{"compound": "wurtzite gallium mononitride", "method": "PBEsol", "density [g/cm³]": 6.106, "⟨d_NN⟩ [angstrom]": 1.946, "lattice parameter along the a axis [angstrom]": 3.184, "unit-cell parameter c [angstrom]": 5.187, "⟨d_NN⟩ (Ga site, 4-fold coordination) [angstrom]": 1.948, "measured": "density 6.1 g/cm³ (298 K), a = 3.189, c = 5.184 Å (α)"}
{"compound": "ordered AlP₀.₂₅As₀.₅Sb₀.₂₅", "space_group": "Pmm2", "method": "GFN1-xTB (tight binding)", "remark": "without LO-TO splitting", "highest optical phonon frequency at Γ [1/cm]": 415}
{"compound": "AlIn₂P₂Sb", "space_group": "I4̄m2", "method": "rev-vdW-DF2", "calculated minimum direct energy gap [eV]": 0.154}
{"compound": "Bi₆LiSe₈", "space_group": "R3̄", "method": "PET-OMAD-S (machine-learned potential)", "V/N [Å^3/atom]": 26.9}
{"compound": "InLi₃N₂", "space_group": "I4₁/amd", "method": "PBEsol", "density [g/cm³]": 3.949, "⟨d_NN⟩ [angstrom]": 1.942, "lattice parameter along the a axis [angstrom]": 7.362, "unit-cell parameter c [angstrom]": 10.16, "⟨d_NN⟩ (In site, 2-fold coordination) [angstrom]": 2.042}
{"compound": "CoSiC", "space_group": "F4̄3m", "method": "LDA", "V/N [Å^3/atom]": 10.0}
{"compound": "Pb2BiNbO6", "space_group": "Pmm2", "system": "at 6 GPa", "method": "r2SCAN+rVV10", "lattice parameter along the a axis [angstrom]": 3.934, "unit cell dimension b [angstrom]": 7.851, "unit-cell parameter c [angstrom]": 4.922, "density [g/cm³]": 8.873, "⟨d_NN⟩ [angstrom]": 2.065, "shortest Pb–X distance (X in the first shell) [angstrom]": 2.312}
{"compound": "TlInNP", "space_group": "R3m", "method": "LDA", "electronic density of states at the Fermi level N(E_F) [states/eV per atom]": 0.187}
{"compound": "CoMnY₃", "space_group": "Pnnm", "method": "PBE", "highest spin moment of any atom [Bohr magnetons]": 2.620}
{"compound": "pentatitanium trisilicide (Ti₅Si₃)", "space_group": "I4/mcm", "method": "rev-vdW-DF2", "DOS within ~0.4 eV of E_F [states/eV per atom]": 1.034}
{"compound": "TiW2NbS8", "space_group": "P3m1", "method": "PBE+D3(BJ)", "DOS within ~0.4 eV of E_F [states/eV per atom]": 0.298}
{"compound": "AgLiB₂Si₂", "space_group": "P3̄m1", "system": "constrained to the LiCuB₂Si₂ lattice", "method": "PBEsol", "DOS within ~0.2 eV of E_F [states/eV per atom]": 0.134}
{"compound": "ReSeTe", "space_group": "P6₃mc", "system": "constrained to the WSeTe lattice", "method": "LDA", "DOS within ~0.2 eV of E_F [states/eV per atom]": 0.947}
{"compound": "gallium(III) antimonide (GaSb)", "space_group": "Pm3̄m", "method": "PBEsol", "V/N [Å^3/atom]": 22.2}
{"compound": "ordered CdS₀.₂₅Se₀.₅Te₀.₂₅", "space_group": "P3m1", "system": "(0001)-plane biaxial strain: -0.5%", "method": "r²SCAN", "out-of-plane strain normal to (0001) [%]": 0.453}
{"compound": "dicesium sodium yttrium hexachloride (Cs₂NaYCl₆)", "space_group": "Fm3̄m", "system": "constrained to the Cs₂NaLaCl₆ lattice", "method": "HSE06", "calculated minimum direct energy gap [eV]": 6.633}